DFT results

hydroxylated α-Al2O3(0001) surface (15.3 bridging OH nm⁻²), reaction O-H* + O-SiH2(NEt2)* → (O)2SiH2* + HNEt2 (later ligand exchange; following O-H* + SiH2(NEt2)2 → O-SiH2(NEt2)* + HNEt2; the grafted Si is bonded to one O of the surface), 1.37 nm² cell by HSE06-D3(BJ)//r2SCAN+rVV10 (remark: not checked against measurements) => ΔE_rxn (separated products, best site found) 0.47 eV